CaMgS2 (Fd-3m) by r²SCAN+rVV10 => bulk elastic modulus 71 GPa